DFT results

diamond cubic silicon in Fd$\bar{3}$m, Te–vacancy pair (Te$_\text{Si}$–Va$_\text{Si}$), charge +1, spin 1/2, about Cs symmetry, nucleus: Si with 4 Si at 2.35 to 2.36 Å, 5.9 Å from the atom with the most spin | HSE | atomic spin population (Voronoi partitioning): 0.015 electrons | s-projected spin magnetization within the atom's PAW sphere: 0.001 electrons | p-orbital spin population in the atom's PAW sphere: 0.005 electrons